First-principles data

* initially bare rutile GeO2(110), after replacing 8.4 O per nm² by S, 1.07 nm² surface cell: r²SCAN+rVV10 (remark: a rebuilt layer, which a real surface needn't reach; from a provisional projection; sensitive to the slab's thickness) initial-state average ICOHP of the back bonds to O left unbroken, for surface Ge that gains 1 added S neighbours -5.81 eV, avg. ICOHP (Ge–O back bonds, intact), after modification, surface Ge bound to 1 added S -5.92 eV
* hydroxylated α-Al2O3(1-102), with 4.1 terminal OH and 4.1 bridging OH per nm², after replacing 8.2 OH per nm² by F, 1.22 nm² cell: r²SCAN+rVV10 (remark: a rebuilt layer, which a real surface needn't reach; from a provisional projection; the starting surface has a lower form) initial-state average ICOHP of the back bonds to O left unbroken, for surface Al that gains 1 added F neighbours -4.61 eV, avg. ICOHP (Al–O back bonds, intact), after modification, surface Al bound to 1 added F -4.74 eV
* a rearranged form of hydroxylated tetragonal SrTiO3(001), SrO-ended, with OH that bridge two Sr and lattice OH, after replacing 5.0 OH per nm² by F, 1.21 nm² cell: r²SCAN+rVV10 (remark: from a provisional projection) initial-state average ICOHP of the back bonds to O left unbroken, for surface Sr that gains 1 added F neighbours -0.72 eV, avg. ICOHP (Sr–O back bonds, intact), after modification, surface Sr bound to 1 added F -0.68 eV
* bare ZrO2(001) (monoclinic, rearranged, 11.2 HBr adsorbed per nm²), 1.07 nm² surface cell: r²SCAN+rVV10 (remark: a rebuilt layer, which a real surface needn't reach; from a provisional projection) initial-state average ICOHP of the back bonds to O left unbroken, for surface Zr that gains 1 added Br neighbours -4.84 eV, avg. ICOHP (Zr–O back bonds, intact), after modification, surface Zr bound to 1 added Br -4.29 eV
* initially clean α-MoO3(010) surface after adsorption of 5.4 HCl molecules per nm², 1.29 nm² surface cell: r²SCAN+rVV10 (remark: a rebuilt layer, which a real surface needn't reach; from a provisional projection; the slab may be too thin) mean pre-modification ICOHP of the unbroken back bonds to O for a lifted surface Mo atom that binds 1 added Cl -5.81 eV, avg. intact Mo-O back-bond ICOHP (after modification, lifted surface Mo bonded to 1 added Cl) -7.36 eV
* initially bare anatase TiO2(001), after replacing 3.1 O per nm² by S, 1.28 nm² cell: r²SCAN+rVV10 (remark: from a provisional projection; the starting surface has a lower form) initial-state average ICOHP of the back bonds to O left unbroken, for surface Ti that gains 1 added S neighbours -4.46 eV, avg. ICOHP (Ti–O back bonds, intact), after modification, surface Ti bound to 1 added S -4.62 eV